Computed values

CuRe2(NH3)4O8 in P-1 was studied in r2SCAN+rVV10 shifted to the HSE06 gap, where its refractive index at long wavelengths equals 1.79, its electronic permittivity equals 3.19, its refractive index at 589 nm equals 1.82, its birefringence at long wavelengths equals 0.019, its birefringence at 589 nm equals 0.025 and its Abbe number equals 33.
C3H9Cl4SSb in C2/c was studied in r2SCAN+rVV10 shifted to the HSE06 gap, where its refractive index at long wavelengths equals 1.88, its electronic permittivity equals 3.55, its refractive index at 589 nm equals 1.95, its birefringence at long wavelengths equals 0.093, its birefringence at 589 nm equals 0.130 and its Abbe number equals 16.
CuMoSbO6 in P42nm, No. 102 was studied in r2SCAN+U shifted to the HSE06 gap, where its refractive index at long wavelengths equals 2.43, its electronic permittivity equals 5.88, its refractive index at 589 nm equals 2.77, its birefringence at long wavelengths equals 0.013, its birefringence at 589 nm equals 0.208 and its onset of direct absorption at 1 per μm equals 2.24 eV.
Within r2SCAN+rVV10 shifted to the HSE06 gap, Cs2TiTe2Se in P-1, No. 2 is found to have a refractive index at long wavelengths of 2.23, an electronic permittivity of 4.97, a refractive index at 589 nm of 2.51, a birefringence at long wavelengths of 0.327, a birefringence at 589 nm of 0.632 and an onset of direct absorption at 1 per μm of 1.74 eV.
Within r2SCAN+U shifted to the HSE06 gap, Li2CeNiO4 in I-4m2, No. 119 is found to have a refractive index at long wavelengths of 2.06, an electronic permittivity of 4.26, a refractive index at 589 nm of 2.12, a birefringence at long wavelengths of 0.027, a birefringence at 589 nm of 0.025 and a Abbe number of 24.
Within r2SCAN+rVV10 shifted to the HSE06 gap, C12H12O3S in P-1, No. 2 is found to have a refractive index at long wavelengths of 1.77, an electronic permittivity of 3.14, a refractive index at 589 nm of 1.82, a birefringence at long wavelengths of 0.315, a birefringence at 589 nm of 0.372 and a Abbe number of 21.
Rb2TeCl2F4 in I4/mmm, No. 139 was studied in r2SCAN+rVV10 shifted to the HSE06 gap, where its refractive index at long wavelengths equals 1.67, its electronic permittivity equals 2.79, its refractive index at 589 nm equals 1.73, its birefringence at long wavelengths equals 0.310, its birefringence at 589 nm equals 0.404 and its Abbe number equals 14.
FrAsTeO6 in P312, No. 149 was studied in r2SCAN shifted to the HSE06 gap, where its refractive index at long wavelengths equals 1.75, its electronic permittivity equals 3.06, its refractive index at 589 nm equals 1.77, its birefringence at long wavelengths equals 0.054, its birefringence at 589 nm equals 0.058 and its Abbe number equals 45.